## tetragonal ordered Sn0.5Ge0.5O2 in I41md, temperature: 300, mass of: Ge, mass: 118.7
Boltzmann equation in the hybrid HSE06, with Ge's mass set to 118.7 results
share of the lattice thermal conductivity that is tunnelling between modes at 300 K by the Boltzmann equation in HSE06, with one element's mass changed: 2.82 %
share of the heat-carrying phonons' scattering that is by four-phonon collisions at 300 K by the Boltzmann equation in HSE06, with one element's mass changed: 6.0 %
free path beyond which half of the heat is carried at 300 K by the Boltzmann equation in HSE06, with one element's mass changed: 43.2 nm
lattice thermal conductivity along a at 300 K by the Boltzmann equation in HSE06, with one element's mass changed: 14.28 W/(m K)
lattice thermal conductivity along b at 300 K by the Boltzmann equation in HSE06, with one element's mass changed: 14.28 W/(m K)
lattice thermal conductivity along c at 300 K by the Boltzmann equation in HSE06, with one element's mass changed: 27.14 W/(m K)

## Ca2GeSe3 in Cm
r2SCAN+rVV10 results
bulk modulus: 44 GPa

## hexagonal TlPF6 in P63/mmc
r2SCAN+rVV10 results
formation energy: -2.7 eV/atom

## rhombohedral AlZr6O in R-3
r2SCAN results
volume: 20 Å³/atom

## K5Ge2Se5 in P-1, (001) surface
r2SCAN+rVV10 results
ionization energy: 3.8 eV

## cubic OsWTa2 in Fm-3m
r2SCAN results
volume: 16 Å³/atom

## tetragonal NiMgO2 in P4/mmm, temperature: 300, grain: 20
Boltzmann equation in PET-OMat, on a structure that the potential relaxed and DFT didn't results
remark: without scattering by spins
lattice thermal conductivity along b at 300 K by the Boltzmann equation in a learned potential: 34.03 W/(m K)
lattice thermal conductivity along c at 300 K by the Boltzmann equation in a learned potential: 30.88 W/(m K)
mean lattice thermal conductivity in grains of 20 nm at 300 K by the Boltzmann equation in a learned potential: 9.19 W/(m K)

## hexagonal AlLa2I3 in P-6m2
r2SCAN results
volume: 39 Å³/atom

## PtSiS in P213
r2SCAN+D4 results
net magnetic moment: 0.0 μB/atom

## hexagonal CuYSi in P63/mmc
r2SCAN results
formation energy: -0.7 eV/atom

## tetragonal SnBeLi2Te4 in I-4, (211) slab
r2SCAN+rVV10 results
surface energy: 0.5 J/m2

## monoclinic BiInLaSb in C2/m, spin-orbit: if heavy
Ziman's formula (on r2SCAN's electron-phonon coupling, with PBEsol's spin-orbit correction) results
rise of the phonon-limited resistivity with temperature at 300 K in r2SCAN, with any correction for spin-orbit coupling: 0.342 % per K